According to r2SCAN meta-GGA, YNi<sub>6</sub>Ga<sub>4</sub> (P-6m2, No. 187) has a G-modulus of 46.2 GPa, a Young's modulus (Y) of 126 GPa, a Poisson's coefficient ν of 0.36, a volumetric mass density of 8.04 g/cc, a bulk modulus (K) of 152 GPa and a universal anisotropy index (5G_V/G<sub>R</sub> + K<sub>V</sub>/K<sub>R</sub> − 6) of 0.27.
According to r2SCAN meta-GGA, SmTb<sub>2</sub>YN<sub>4</sub> (P2/m, No. 10) has a CBM effective mass of 0.18 m₀.
According to r²SCAN+rVV10, Ba<sub>2</sub>PdAl (R3m, No. 160) has an unscreened intraband plasma energy of 2.88 eV, a minimum unscreened plasma energy over polarizations of 1.95 eV, an energy of the lowest plasmon mode of 5.54 eV, a Q<sub>LSP</sub> (−ε′/ε″) at 633 nm of 0.98, an absorptance averaged over the solar spectrum in the opaque limit of 41 % and a T<sub>lum</sub> (film thickness 10 nm) of 52 %.
At the r²SCAN+rVV10 level, Rb2SiOSe2 (C2/m) shows a formation energy relative to the convex hull of 76 meV atom⁻¹, a crystal binding energy relative to isolated atoms of 4.09 eV/atom and a volumetric mass density of 3.51 g/cc.
According to r²SCAN with spin–orbit coupling, KScGe<sub>2</sub>Cl<sub>8</sub> (P-1, No. 2) has a SOC-induced valence-band spin splitting of 0.00 meV, a k-linear spin-splitting coefficient of the valence band of 0.00 eV Å, a conduction-electron spin splitting of 0.00 meV and a spin-splitting parameter α of the conduction band of 0.00 eV Å.
At the r2SCAN meta-GGA level, ZrNi<sub>2</sub>Pt (P4/mmm, No. 123) shows a ρλ along the worst axis of 74.3 ×10⁻¹⁶ Ω m².
At the r2SCAN meta-GGA level, CrPd<sub>2</sub>Cu<sub>2</sub> (C2/m, No. 12) shows an average partial charge on chromium by Bader partitioning of 0.92 e, an average partial charge on palladium by Bader partitioning of -0.49 e and an average partial charge on copper by Bader partitioning of 0.03 e.
At the HSE06 hybrid DFT level, In<sub>2</sub>(SO<sub>4</sub>)<sub>3</sub>·5H<sub>2</sub>O (P-1, No. 2) shows a theoretical E<sub>g</sub>^dir of 6.33 eV and a theoretical E<sub>g</sub> (with SOC) of 6.33 eV.
At the r2SCAN meta-GGA level, CaRuRhB2 (I-4m2) shows an imaginary dielectric function ε<sub>2</sub> (interband only) at 3 eV of 8.3 and an imaginary dielectric function ε<sub>2</sub> (interband only) at 5 eV of 7.5.
At the r2SCAN meta-GGA level, MgCo<sub>4</sub>Sn<sub>6</sub> (I-42m, No. 121) shows an average partial charge on magnesium by Bader partitioning of 1.57 e, an average partial charge on cobalt by Bader partitioning of -0.56 e and an average partial charge on tin by Bader partitioning of 0.11 e.
At the r²SCAN+U level, CsNaNpBr<sub>6</sub> (P-31c, No. 163) shows an avg. Bader vol. (Cs) of 40.7 Å³, an avg. Bader vol. (Na) of 9.8 Å³, an avg. Bader vol. (Np) of 19.6 Å³ and an avg. Bader vol. (Br) of 43.7 Å³.
According to r²SCAN+U, Tl<sub>2</sub>CdCoF<sub>6</sub> (R-3m, No. 166) has a magnitude of m<sub>s</sub>(Co) with SOC of 2.64 Bohr magnetons.
According to HSE06 hybrid DFT, C22H18CuN10O14S4 (P-1) has a theoretical E<sub>g</sub>^dir of 2.58 eV.
At the r2SCAN meta-GGA level, Ti2Nb4In3C3 (C2/c) shows an electron occupation of the 5p subshell per indium atom of 2.2, a centroid of the occupied In 5p PDOS (E<sub>F</sub> = 0) of -3.24 eV, an electron occupation of the 2p subshell per carbon atom of 3.2 and a centroid of the occupied C 2p PDOS (E<sub>F</sub> = 0) of -4.43 eV.
According to r²SCAN+rVV10, C16H16N2 (P21/c) has an EFG V<sub>zz</sub> (N) of -10.1 ×10²¹ V/m², an asymmetry parameter of the electric field gradient at N of 0.11, a N quadrupolar coupling magnitude of 4.98 MHz and a N NQR frequency ν<sub>NQR</sub> (highest line) of 3.87 MHz.
According to r2SCAN meta-GGA, CuAgZn<sub>2</sub> (P4/mmm, No. 123) has a reflectivity for light of wavelength 450 nm of 61 %, a reflectivity for light of wavelength 550 nm of 64 %, a reflectivity for light of wavelength 633 nm of 70 % and a reflectivity for light of wavelength 650 nm of 75 %.
At the r2SCAN meta-GGA level, ordered Sr<sub>0.5</sub>Ca<sub>0.5</sub>RuSi<sub>2</sub> (Pm, No. 6) shows an imaginary dielectric function ε<sub>2</sub> (interband only) at 3 eV of 12 and an imaginary dielectric function ε<sub>2</sub> (interband only) at 5 eV of 7.5.
At the r2SCAN meta-GGA level, YNiSb (P63/mmc) shows a ρλ along the worst axis of 30.3 ×10⁻¹⁶ Ω m².
At the r2SCAN meta-GGA level, La3Cu9Zn2 (Immm) shows a Cu–Cu nearest-neighbor distance of 2.45 Å, a nearest-neighbour bond length d(Cu–Zn) of 2.53 Å and a nearest-neighbour bond length d(La–Cu) of 2.95 Å.
According to r2SCAN meta-GGA, La<sub>3</sub>Au<sub>9</sub>Ga<sub>2</sub> (Immm, No. 71) has a Fermi-level density of states g(E<sub>F</sub>) in the presence of SOC of 0.53 per eV per atom.
According to r2SCAN meta-GGA, Na<sub>2</sub>MgGeS<sub>4</sub> (I-4, No. 82) has a Ge quadrupolar coupling magnitude of 11.0 MHz, a Ge NQR frequency ν<sub>NQR</sub> (highest line) of 1.83 MHz, an EFG V<sub>zz</sub> (S) of 14.6 ×10²¹ V/m², an asymmetry parameter of the electric field gradient at S of 0.12, a S quadrupolar coupling magnitude of 24.5 MHz and a S NQR frequency ν<sub>NQR</sub> (highest line) of 12.3 MHz.
At the r2SCAN meta-GGA level, V<sub>6</sub>CoAl (Pm-3, No. 200) shows an imaginary dielectric function ε<sub>2</sub> (interband only) at 0.5 eV of 103, an imaginary dielectric function ε<sub>2</sub> (interband only) at 0.75 eV of 57, an imaginary dielectric function ε<sub>2</sub> (interband only) at 1 eV of 76, an imaginary dielectric function ε<sub>2</sub> (interband only) at 1.25 eV of 67, an imaginary dielectric function ε<sub>2</sub> (interband only) at 1.5 eV of 46 and an imaginary dielectric function ε<sub>2</sub> (interband only) at 2 eV of 33.
At the r2SCAN meta-GGA level, Sc2Pt2Al (C2/c) shows an EFG V<sub>zz</sub> (Sc) of 2.15 ×10²¹ V/m², an asymmetry parameter of the electric field gradient at Sc of 0.92, a Sc quadrupolar coupling magnitude of 11.4 MHz, a Sc NQR frequency ν<sub>NQR</sub> (highest line) of 2.23 MHz, an EFG V<sub>zz</sub> (Al) of -2.26 ×10²¹ V/m² and an asymmetry parameter of the electric field gradient at Al of 0.36.
At the r2SCAN meta-GGA level, Ca<sub>2</sub>AgAu<sub>4</sub>Zn<sub>3</sub> (P-4m2, No. 115) shows a color coordinate L* of 88, a redness (a*) of 3, a b* coordinate in CIELAB colour space of 3 and a CIE 1976 a,b chroma of 4.
At the r2SCAN meta-GGA level, B2 NiGa (Pm-3m, No. 221) shows an imaginary dielectric function ε<sub>2</sub> (interband only) at 0.5 eV of 0.83, an imaginary dielectric function ε<sub>2</sub> (interband only) at 0.75 eV of 0.54, an imaginary dielectric function ε<sub>2</sub> (interband only) at 1 eV of 1.1, an imaginary dielectric function ε<sub>2</sub> (interband only) at 1.25 eV of 3.1, an imaginary dielectric function ε<sub>2</sub> (interband only) at 1.5 eV of 4.3 and an imaginary dielectric function ε<sub>2</sub> (interband only) at 2 eV of 9.1.
At the r2SCAN meta-GGA level, the 119Sn Mössbauer spectrum of Zr<sub>5</sub>Sn<sub>3</sub>P (P6<sub>3</sub>/mcm, No. 193) shows a δ<sub>IS</sub> (Sn, rel. to CaSnO<sub>3</sub> or SnO<sub>2</sub>) of 1.71 mm/s, a quadrupole splitting (QS) at the Sn site of 1.19 mm/s, an EFG V<sub>zz</sub> (Sn) of -12.6 ×10²¹ V/m² and an asymmetry parameter of the electric field gradient at Sn of 0.94.
At the r2SCAN meta-GGA level, YRh2Zn2 (P4/mbm) shows a ρλ along the worst axis of 33.6 ×10⁻¹⁶ Ω m².
At the HSE06 hybrid DFT level, K2UWO6 (I4/mmm) shows a theoretical VBM–CBM gap of 1.27 eV.
According to r2SCAN meta-GGA, Cs<sub>3</sub>NaNp<sub>2</sub>O<sub>9</sub> (P-3m1, No. 164) has a r2SCAN band gap before spin-orbit correction of 1.15 eV.
According to r2SCAN meta-GGA, Cs<sub>2</sub>TlPdF<sub>6</sub> (Fm-3m, No. 225) has a formation energy from the elements of -2.26 eV/atom.
At the r²SCAN+U level, Ba<sub>10</sub>NiTi<sub>8</sub>NbO<sub>30</sub> (I4/mmm, No. 139) shows a saturation magnetic polarisation J<sub>s</sub> of 0.021 T and an electron spin polarisation at ε<sub>F</sub> of 28 %.
At the r2SCAN meta-GGA level, Ca<sub>2</sub>MgNi<sub>4</sub>Ge<sub>3</sub> (P-4m2, No. 115) shows a σ<sub>abs</sub>/V for a small spherical nanoparticle in water at λ = 400–700 nm of 28 μm²/μm³ and a σ<sub>abs</sub>/V for a small spherical nanoparticle in water at λ = 700–1350 nm of 6.0 μm²/μm³.